Computed values

According to SOGGA, a C_{O} center (next to 1 Cu) in Sr2CuO3 (Immm) (substituted fraction x = 1/15) (remark: doubtful: it includes the strain energy of another functional's geometry) has a substitution energy of 7.88 eV.
According to PET-OMat-S (machine-learned potential), Cr substituting for Cu (site 1 of 2) in kesterite Cu2ZnSnSe4 (I-4) (1 in 8) has a substitution energy of 0.63 eV.
According to MACE-MPA-0 (machine-learned potential), Ag substituting for Pd (site 2 of 3) in Mg2Pd3Sn2 (R3m) (1 in 12) has a substitution energy of 1.18 eV.
According to PBEsol, a N_{C} center (site 2 of 8) in Hf3Ta4NbC8 (Cm) (substituted fraction x = 1/24) has a substitution energy of -1.61 eV.
According to PBEsol, Hg substituting for Li in LiAlPb2O6 (R3) (1 in 4) has a substitution energy of 3.72 eV.
At the vdW-DF-cx level, an O_{S} center (site 2 of 2) in BaHf4S8 (R-3m) (substituted fraction x = 1/16) (remark: doubtful: it includes the strain energy of another functional's geometry) shows a substitution energy of -2.21 eV.
At the TM level, a Sb_{Nb} center in NbTe5 (Cmcm) (substituted fraction x = 1/6) (remark: doubtful: it includes the strain energy of another functional's geometry) shows a substitution energy of 2.18 eV.
At the r2SCAN+D3(BJ)-ATM level, P substituting for N (site 1 of 2) in Zr4N3 (P-1) (1 in 12) shows a substitution energy of 2.58 eV.
At the r2SCAN+SOC level, a Hf_{Zr} center in ZrIr2In (P4/mmm) (substituted fraction x = 1/8) (remark: doubtful: it includes the strain energy of another functional's geometry) shows a substitution energy of -0.14 eV.
According to r2SCAN+D3(BJ), a Sb_{Se} center (site 3 of 7) in TiSn3SSe7 (Pm) (substituted fraction x = 1/14) (remark: doubtful: a label or description may not fit the structure that was computed) has a substitution energy of 1.44 eV.
According to r2SCAN+SOC, a Zn_{Si} center in Ca4Al3Si (Pmm2) (substituted fraction x = 1/4) (remark: doubtful: it includes the strain energy of another functional's geometry) has a substitution energy of 0.82 eV.
According to SevenNet-0 (machine-learned potential), a Sr_{Ba} center in BaCu (R-3m) (substituted fraction x = 1/14) has a substitution energy of -0.07 eV.
At the r2SCAN+rVV10 level, an Al_{Se} center (site 2 of 2) in gamma-InSe (substituted fraction x = 1/14) (remark: doubtful) shows a substitution energy of 3.58 eV.
At the PET-OMat-S (machine-learned potential) level, a Cl_{Se} center (next to 2 Cd and 4 Mg) in Mg2Cd4S3Se3 (P2/m) (substituted fraction x = 1/6) shows a substitution energy of -0.63 eV.
According to r2SCAN, a Cu_{Cr} center in WMo2Cr (F-43m) (substituted fraction x = 1/8) (remark: doubtful) has a substitution energy of 1.07 eV.
According to r2SCAN, As substituting for S (site 2 of 4) in Mo3SnS4Se4 (P3m1) (1 in 12) (remark: doubtful: it includes the strain energy of another functional's geometry) has a substitution energy of 1.51 eV.
At the r2SCAN level, a Ru_{Fe} center in Fe2B (I4/mcm) (substituted fraction x = 1/16) (remark: doubtful) shows a substitution energy of 0.29 eV.
According to r2SCAN, an In_{Al} center in Ga3AlSb4 (C222_1) (substituted fraction x = 1/4) has a substitution energy of 0.14 eV.
According to HSE06, an As_{Se} center (site 2 of 4) in TlSbSe2 (P1) (substituted fraction x = 1/24) has a substitution energy of 1.59 eV.
According to HSE06, a Cu_{Ti} center (15-fold site) in Ti5Ge3 (P6_3/mcm) (substituted fraction x = 1/20) has a substitution energy of 1.90 eV.
At the HSE06 level, a Sc_{Nb} center (5-fold site) in Ba2Nb5O9 (P4/mmm) (substituted fraction x = 1/10) shows a substitution energy of -2.03 eV.
At the PBEsol level, an Ag_{Mg} center in MgIn2 (I4/mmm) (substituted fraction x = 1/9) shows a substitution energy of 0.19 eV.
According to PET-OMat-S (machine-learned potential), K substituting for Ba in BaSb2P (C2/m) (1 in 8) has a substitution energy of 1.37 eV.
According to HSE06, an O_{N} center (next to 2 W and 3 Zr) in ZrWN2 (P-6m2) (substituted fraction x = 1/16) has a substitution energy of -1.19 eV.
According to HSE06, a Bi_{Se} center (4-fold site) in CuBSe2 (C2/m) (substituted fraction x = 1/16) (remark: doubtful: it includes the strain energy of another functional's geometry) has a substitution energy of 1.89 eV.
At the r2SCAN level, a Co_{Cr} center in WCr4Al (F-43m) (substituted fraction x = 1/16) shows a substitution energy of 0.35 eV.
At the PBEsol level, a Se_{Cl} center in Sr3SiCl2 (C2/m) (substituted fraction x = 1/10) shows a substitution energy of 0.03 eV.
According to LDA, a Pt_{Co} center in Ta2CoSi2 (C2/m) (substituted fraction x = 1/6) (remark: doubtful: it includes the strain energy of another functional's geometry) has a substitution energy of 0.55 eV.
At the PBEsol level, a Li_{Ni} center in RhNi2Al3 (P4/mmm) (substituted fraction x = 1/8) shows a substitution energy of 0.94 eV.
According to r2SCAN-L, Cd substituting for Al in Mg3Ag4Al (R-3m) (1 in 4) (remark: doubtful: it includes the strain energy of another functional's geometry) has a substitution energy of -0.02 eV.
At the PET-OMat-S (machine-learned potential) level, a Cd_{Ga} center in MnCoGa2 (I4/mmm) (substituted fraction x = 1/16) shows a substitution energy of 0.92 eV.
At the PBEsol level, an As_{P} center in a sheet of P (substituted fraction x = 1/48) shows a substitution energy of 0.22 eV.